{"formula": "RhCl(CO)2(a) → RhCl(CO)(a) + CO(a) on Rh(211) precovered with 7.5 × 10¹⁴ NH/cm²", "case": "1.07 nm² cell", "xc": "rev-vdW-DF2", "remark": "the layer rearranges into a higher form than its reference, and a lower one may exist", "Rh-C distance in the transition state (breaking bond) [Å]": 2.65, "magnitude of the transition state's imaginary frequency (rigid slab) [cm-1]": 52, "net Bader charge on the adsorbate in the transition state [e]": -0.74, "zero-point correction to the forward barrier [eV]": -0.02}